Calculated properties

Crystal	System	Functional	Remark	Result
low-density amorphous structure of InGaZnO4 at 5.53 grams per cubic centimetre	Zn atom (bonded to 4 O; 3.54 Å from the defect) at an O vacancy (charge 0; the missing O was bonded to 1 In, 1 Ga and 1 Zn; nearest metals Zn at 2.2 Å, In at 2.2 Å, Ga at 2.6 Å, Zn at 3.2 Å and Zn at 3.3 Å)	DFT-r2SCAN	not checked against measurements; a learned potential made the glass; it may ionize in a larger cell; with the core hole its sign may differ	initial-state Zn 1s binding-energy shift (relative to its element's mean in the defect-free film) 0.17 eV; initial-state Zn 1s binding-energy shift (relative to the same atom without the defect) 0.05 eV
amorphous indium zinc oxide with an atomic In:Zn ratio of 1:3	Zn atom (bonded to 3 O; to 4 O without the defect; 3.68 Å from the defect) at interstitial H (charge -1; as a hydroxyl; nearest metals Zn at 2.4 Å, In at 2.5 Å, Zn at 2.6 Å, In at 2.6 Å and Zn at 2.8 Å)	DFT-r2SCAN	not checked against measurements; a learned potential made the glass; metals trap two of the electrons, and in HSE06 such forms are almost never as stable as charge +1; includes a lasting rearrangement of the glass; without the cell's charged background, about 0.2 eV higher per unit of positive charge; with the core hole its sign may differ	initial-state Zn 1s binding-energy shift (relative to its element's mean in the defect-free film) 0.67 eV; initial-state Zn 1s binding-energy shift (relative to the same atom without the defect) 1.00 eV
amorphous phase of In-Ga-Zn-O with 1:3:2 cation stoichiometry	Zn atom (bonded to 3 O; to 4 O without the defect; 1.45 Å from the defect) at an O vacancy (charge 0; the missing O was bonded to 1 In, 1 Ga and 2 Zn; nearest metals Ga at 1.4 Å, Zn at 1.4 Å, In at 2.5 Å, Zn at 2.7 Å and Zn at 3.4 Å)	DFT-r2SCAN	not checked against measurements; a learned potential made the glass; with the core hole its sign may differ	initial-state Zn 1s binding-energy shift (relative to its element's mean in the defect-free film) 0.91 eV; initial-state Zn 1s binding-energy shift (relative to the same atom without the defect) 0.51 eV
amorphous phase of In-Ga-Zn-O with 4:1:1 cation stoichiometry	Zn atom (bonded to 5 O; 2.70 Å from the defect) at an O vacancy (charge +2; the missing O was bonded to 3 In and 1 Zn; nearest metals In at 2.3 Å, In at 2.4 Å, In at 2.4 Å, Zn at 2.7 Å and Ga at 3.6 Å)	DFT-r2SCAN	not checked against measurements; a learned potential made the glass; includes a lasting rearrangement of the glass; without the cell's charged background, about 0.2 eV higher per unit of positive charge; with the core hole its sign may differ	initial-state Zn 1s binding-energy shift (relative to its element's mean in the defect-free film) 0.00 eV; initial-state Zn 1s binding-energy shift (relative to the same atom without the defect) 0.40 eV
amorphous In-Ga-Zn oxide (In:Ga:Zn = 3:2:1)	Zn atom (bonded to 5 O; 3.48 Å from the defect) at an O vacancy (charge 0; the missing O was bonded to 3 In and 1 Ga; nearest metals In at 1.4 Å, Ga at 2.1 Å, In at 2.3 Å, In at 2.6 Å and Zn at 3.3 Å)	DFT-r2SCAN	not checked against measurements; a learned potential made the glass; it may ionize in a larger cell; with the core hole its sign may differ	initial-state Zn 1s binding-energy shift (relative to its element's mean in the defect-free film) -0.01 eV; initial-state Zn 1s binding-energy shift (relative to the same atom without the defect) -0.06 eV
amorphous phase of In-Ga-Zn-O with 5:1:3 cation stoichiometry	Zn atom (neighbours O at 1.92, 1.95 and 1.98 Å; H at 1.74 Å; nearest metal In at 3.21 Å; 1.74 Å from the defect) at an O vacancy holding two H (charge 0; as two H on metals; the missing O was bonded to 3 In and 1 Zn; nearest metals In at 2.0 Å, In at 2.5 Å, Zn at 2.5 Å, In at 2.7 Å and In at 2.8 Å)	DFT-r2SCAN	not checked against measurements; a learned potential made the glass; includes a lasting rearrangement of the glass; with the core hole its sign may differ	initial-state Zn 1s binding-energy shift (relative to its element's mean in the defect-free film) 0.38 eV; initial-state Zn 1s binding-energy shift (relative to the same atom without the defect) 0.56 eV
amorphous indium zinc oxide with an atomic In:Zn ratio of 1:2	Zn atom (bonded to 5 O; 2.94 Å from the defect) at an O vacancy holding two H (charge 0; as two H on metals; the missing O was bonded to 2 In and 2 Zn; nearest metals Zn at 1.9 Å, In at 2.1 Å, In at 2.2 Å, Zn at 3.0 Å and Zn at 3.3 Å)	DFT-r2SCAN	not checked against measurements; a learned potential made the glass; with the core hole its sign may differ	initial-state Zn 1s binding-energy shift (relative to its element's mean in the defect-free film) 0.01 eV; initial-state Zn 1s binding-energy shift (relative to the same atom without the defect) 0.02 eV
amorphous gallium zinc oxide with an atomic Ga:Zn ratio of 1:5	Zn atom (bonded to 4 O; 3.33 Å from the defect) at an O vacancy (charge 0; the missing O was bonded to 1 Ga and 3 Zn; nearest metals Zn at 1.3 Å, Zn at 1.6 Å, Zn at 1.8 Å, Ga at 2.3 Å and Zn at 3.3 Å)	DFT-r2SCAN	not checked against measurements; a learned potential made the glass; with the core hole its sign may differ	initial-state Zn 1s binding-energy shift (relative to its element's mean in the defect-free film) -0.23 eV; initial-state Zn 1s binding-energy shift (relative to the same atom without the defect) 0.08 eV
amorphous phase of In-Ga-Zn-O with 4:2:3 cation stoichiometry	Zn atom (bonded to 4 O; 3.85 Å from the defect) at an O vacancy (charge +2; the missing O was bonded to 1 In, 1 Ga and 1 Zn; nearest metals Zn at 2.1 Å, Ga at 2.4 Å, In at 2.5 Å, In at 3.0 Å and Zn at 3.0 Å)	DFT-r2SCAN	not checked against measurements; a learned potential made the glass; without the cell's charged background, about 0.2 eV higher per unit of positive charge; with the core hole its sign may differ	initial-state Zn 1s binding-energy shift (relative to its element's mean in the defect-free film) 0.26 eV; initial-state Zn 1s binding-energy shift (relative to the same atom without the defect) 0.33 eV
amorphous phase of In-Ga-Zn-O with 2:1:2 cation stoichiometry	Zn atom (neighbours O at 1.91, 1.92, 1.95 and 1.98 Å; nearest metal Zn at 2.81 Å; 2.4 Å from the defect) at interstitial H (charge +1; as a hydroxyl; nearest metals Zn at 2.4 Å, In at 2.5 Å, Ga at 2.5 Å, Ga at 2.5 Å and Zn at 2.6 Å)	DFT-r2SCAN	not checked against measurements; a learned potential made the glass; without the cell's charged background, about 0.2 eV higher per unit of positive charge; with the core hole its sign may differ	initial-state Zn 1s binding-energy shift (relative to its element's mean in the defect-free film) 0.10 eV; initial-state Zn 1s binding-energy shift (relative to the same atom without the defect) 0.30 eV
amorphous indium zinc oxide with an atomic In:Zn ratio of 5:1	Zn atom (bonded to 4 O; 2.02 Å from the defect) at an O vacancy (charge +2; the missing O was bonded to 2 In and 1 Zn; nearest metals In at 1.9 Å, Zn at 2.0 Å, In at 2.2 Å, In at 3.0 Å and In at 3.2 Å)	DFT-r2SCAN	not checked against measurements; a learned potential made the glass; the structure isn't a minimum in HSE06; without the cell's charged background, about 0.2 eV higher per unit of positive charge; with the core hole its sign may differ	initial-state Zn 1s binding-energy shift (relative to its element's mean in the defect-free film) 0.04 eV; initial-state Zn 1s binding-energy shift (relative to the same atom without the defect) 0.37 eV
amorphous phase of In-Ga-Zn-O with 5:1:6 cation stoichiometry	Zn atom (bonded to 4 O; 2.41 Å from the defect) at an O vacancy holding two H (charge +2; as one H on metal and a hydroxyl; the missing O was bonded to 2 In and 1 Ga; nearest metals Ga at 1.7 Å, In at 2.1 Å, Zn at 3.2 Å, In at 3.3 Å and Zn at 3.4 Å)	DFT-r2SCAN	not checked against measurements; a learned potential made the glass; without the cell's charged background, about 0.2 eV higher per unit of positive charge; with the core hole its sign may differ	initial-state Zn 1s binding-energy shift (relative to its element's mean in the defect-free film) 0.14 eV; initial-state Zn 1s binding-energy shift (relative to the same atom without the defect) 0.02 eV
amorphous phase of In-Ga-Zn-O with 1:3:6 cation stoichiometry	Zn atom (bonded to 4 O; 3.55 Å from the defect) at an O vacancy holding one H (charge +1; as H on metal; the missing O was bonded to 1 In, 1 Ga and 1 Zn; nearest metals Ga at 2.0 Å, Zn at 2.3 Å, In at 2.7 Å, Zn at 3.3 Å and Zn at 3.5 Å)	DFT-r2SCAN	not checked against measurements; a learned potential made the glass; includes a lasting rearrangement of the glass; without the cell's charged background, about 0.2 eV higher per unit of positive charge; with the core hole its sign may differ	initial-state Zn 1s binding-energy shift (relative to its element's mean in the defect-free film) -0.75 eV; initial-state Zn 1s binding-energy shift (relative to the same atom without the defect) -0.01 eV
amorphous phase of In-Ga-Zn-O with 1:1:2 cation stoichiometry	Zn atom (bonded to 4 O; 3.63 Å from the defect) at interstitial H (charge -1; as a hydroxyl; nearest metals Zn at 2.3 Å, Zn at 2.4 Å, In at 2.5 Å, Ga at 2.6 Å and Ga at 2.8 Å)	DFT-r2SCAN	not checked against measurements; a learned potential made the glass; it may ionize in a larger cell; metals trap two of the electrons, and in HSE06 such forms are almost never as stable as charge +1; without the cell's charged background, about 0.2 eV higher per unit of positive charge; with the core hole its sign may differ	initial-state Zn 1s binding-energy shift (relative to its element's mean in the defect-free film) 0.54 eV; initial-state Zn 1s binding-energy shift (relative to the same atom without the defect) -0.02 eV
amorphous Ga-Zn oxide (Ga:Zn = 5:1)	Zn atom (bonded to 4 O; to 5 O without the defect; 2.43 Å from the defect) at interstitial H (charge +1; as a hydroxyl; nearest metals Ga at 2.3 Å, Ga at 2.4 Å, Zn at 2.4 Å, Ga at 2.7 Å and Ga at 2.8 Å)	DFT-r2SCAN	not checked against measurements; a learned potential made the glass; without the cell's charged background, about 0.2 eV higher per unit of positive charge; with the core hole its sign may differ	initial-state Zn 1s binding-energy shift (relative to its element's mean in the defect-free film) 0.07 eV; initial-state Zn 1s binding-energy shift (relative to the same atom without the defect) 0.14 eV
amorphous indium zinc oxide with an atomic In:Zn ratio of 2:1	Zn atom (bonded to 4 O; 3.90 Å from the defect) at interstitial H (charge +1; as a hydroxyl; nearest metals In at 2.6 Å, In at 2.6 Å, Zn at 2.7 Å, Zn at 2.8 Å and Zn at 3.0 Å)	DFT-r2SCAN	not checked against measurements; a learned potential made the glass; includes a lasting rearrangement of the glass; without the cell's charged background, about 0.2 eV higher per unit of positive charge; with the core hole its sign may differ	initial-state Zn 1s binding-energy shift (relative to its element's mean in the defect-free film) 0.14 eV; initial-state Zn 1s binding-energy shift (relative to the same atom without the defect) 0.07 eV
amorphous In-Ga-Zn oxide (In:Ga:Zn = 1:2:1)	Zn atom (bonded to 4 O; 2.60 Å from the defect) at interstitial H (charge -1; as H on metal; nearest metals Zn at 1.7 Å, Ga at 1.9 Å, Zn at 2.6 Å, Ga at 2.9 Å and In at 3.0 Å)	DFT-r2SCAN	not checked against measurements; a learned potential made the glass; usually not the lowest form at this charge; includes a lasting rearrangement of the glass; without the cell's charged background, about 0.2 eV higher per unit of positive charge; with the core hole its sign may differ	initial-state Zn 1s binding-energy shift (relative to its element's mean in the defect-free film) -0.12 eV; initial-state Zn 1s binding-energy shift (relative to the same atom without the defect) 0.12 eV
amorphous indium zinc oxide with an atomic In:Zn ratio of 1:1	Zn atom (bonded to 4 O; 3.69 Å from the defect) at an O vacancy (charge 0; the missing O was bonded to 2 In and 1 Zn; nearest metals In at 1.7 Å, Zn at 1.7 Å, In at 1.8 Å, Zn at 3.4 Å and Zn at 3.5 Å)	DFT-r2SCAN	not checked against measurements; a learned potential made the glass; with the core hole its sign may differ	initial-state Zn 1s binding-energy shift (relative to its element's mean in the defect-free film) 0.15 eV; initial-state Zn 1s binding-energy shift (relative to the same atom without the defect) 0.06 eV
amorphous phase of In-Ga-Zn-O with 2:1:1 cation stoichiometry	Zn atom (bonded to 5 O; 3.49 Å from the defect) at interstitial H (charge -1; as H on metal; nearest metals Zn at 1.7 Å, In at 1.9 Å, In at 2.6 Å, Zn at 2.7 Å and In at 3.0 Å)	DFT-r2SCAN	not checked against measurements; a learned potential made the glass; usually not the lowest form at this charge; without the cell's charged background, about 0.2 eV higher per unit of positive charge; with the core hole its sign may differ	initial-state Zn 1s binding-energy shift (relative to its element's mean in the defect-free film) 0.07 eV; initial-state Zn 1s binding-energy shift (relative to the same atom without the defect) -0.08 eV
amorphous phase of In-Ga-Zn-O with 2:1:3 cation stoichiometry	Zn atom (bonded to 4 O and 1 H; to 4 O without the defect; 1.86 Å from the defect) at interstitial H (charge -1; as H on metal; nearest metals Zn at 1.6 Å, Zn at 1.9 Å, Zn at 2.8 Å, Zn at 3.0 Å and In at 3.1 Å)	DFT-r2SCAN	not checked against measurements; a learned potential made the glass; the structure isn't a minimum in HSE06; usually not the lowest form at this charge; without the cell's charged background, about 0.2 eV higher per unit of positive charge; with the core hole its sign may differ	initial-state Zn 1s binding-energy shift (relative to its element's mean in the defect-free film) 0.14 eV; initial-state Zn 1s binding-energy shift (relative to the same atom without the defect) 0.27 eV
amorphous phase of In-Ga-Zn-O with 3:1:1 cation stoichiometry	Zn atom (neighbours O at 1.98, 2.00, 2.02, 2.08 and 2.11 Å; nearest metal Ga at 2.79 Å), defect-free, quenched sample 2	DFT-r2SCAN	not checked against measurements; a learned potential made the glass	initial-state Zn 1s binding-energy shift (relative to its element's mean in the defect-free film) -0.24 eV
amorphous phase of In-Ga-Zn-O with 1:1:4 cation stoichiometry	Zn atom (bonded to 4 O; 2.33 Å from the defect) at interstitial H (charge -1; as a hydroxyl; nearest metals Zn at 2.2 Å, Zn at 2.3 Å, In at 2.5 Å, Zn at 2.7 Å and Zn at 2.9 Å)	DFT-r2SCAN	not checked against measurements; a learned potential made the glass; metals trap two of the electrons, and in HSE06 such forms are almost never as stable as charge +1; includes a lasting rearrangement of the glass; without the cell's charged background, about 0.2 eV higher per unit of positive charge; with the core hole its sign may differ	initial-state Zn 1s binding-energy shift (relative to its element's mean in the defect-free film) -0.30 eV; initial-state Zn 1s binding-energy shift (relative to the same atom without the defect) -0.11 eV
amorphous In-Ga-Zn oxide (In:Ga:Zn = 3:1:2)	Zn atom (with a share of the trapped electrons; neighbours O at 1.98, 1.99 and 2.04 Å; nearest metal Ga at 2.42 Å; 2.37 Å from the defect) at interstitial H (charge -1; as a hydroxyl; nearest metals Zn at 2.4 Å, Zn at 2.4 Å, Zn at 2.5 Å, In at 2.8 Å and In at 2.9 Å)	DFT-r2SCAN	not checked against measurements; a learned potential made the glass; metals trap two of the electrons, and in HSE06 such forms are almost never as stable as charge +1; without the cell's charged background, about 0.2 eV higher per unit of positive charge; with the core hole its sign may differ	initial-state Zn 1s binding-energy shift (relative to its element's mean in the defect-free film) 0.46 eV; initial-state Zn 1s binding-energy shift (relative to the same atom without the defect) 0.34 eV
amorphous In-Zn oxide (In:Zn = 1:5)	Zn atom (bonded to 4 O; 2.59 Å from the defect) (the higher in shift of 2 such) at interstitial H (charge -1; as a hydroxyl; nearest metals Zn at 2.3 Å, Zn at 2.3 Å, In at 2.5 Å, Zn at 2.6 Å and Zn at 2.6 Å)	DFT-r2SCAN	not checked against measurements; a learned potential made the glass; it may ionize in a larger cell; metals trap two of the electrons, and in HSE06 such forms are almost never as stable as charge +1; includes a lasting rearrangement of the glass; without the cell's charged background, about 0.2 eV higher per unit of positive charge; with the core hole its sign may differ	initial-state Zn 1s binding-energy shift (relative to its element's mean in the defect-free film) -0.12 eV; initial-state Zn 1s binding-energy shift (relative to the same atom without the defect) 0.07 eV